Compound & Space group & System & Method & Remark & CBM effective mass [m0] \\
\hline
trigonal InBN$_2$ & P3m1 & - & LAK & - & 0.22 \\
InSe & - & sheet & GLLB-SC & - & 0.49 \\
trigonal MoW$_2$O$_9$ & P$\bar{3}$m1 & -1.6% uniaxial strain along [0001] & DFT (PBE) & doubtful: the gap is so narrow that the bands may be inverted & 0.21 \\
ZrSSe & - & isolated sheet, +1% biaxial strain in its plane & DFT (LDA) & - & 0.42 \\
tetragonal Nb$_2$TaK$_3$O$_9$ & P4mm & - & DFT (PBE) & - & 0.43 \\
hexagonal MoW$_3$Te$_8$ & P$\bar{6}$m2 & - & DFT (LDA) & - & 0.40 \\
monoclinic VNbO$_5$ & Cm & +1.5% biaxial strain in the (001) plane & LAK & doubtful & 2.57 \\
Ga$_2$AlIn$_3$Se$_6$ & - & isolated sheet, +2.4% biaxial strain in its plane & PW91 & - & 0.18 \\
rhombohedral Zn$_3$CdSSe$_3$ & R3m & -2% uniaxial strain along [1-100] & DFT (LDA) & - & 0.10 \\
monoclinic MoSeS & C2/m & +1% biaxial strain in the (100) plane & PBE+D3(BJ) & doubtful & 0.64 \\
tetragonal Ga$_2$S$_2$Te & I4$_1$md & -1.2% biaxial strain in the (001) plane & DFT (PBEsol) & - & 0.36 \\
Li2GeWO6 & P4/m & - & WC & - & 0.38 \\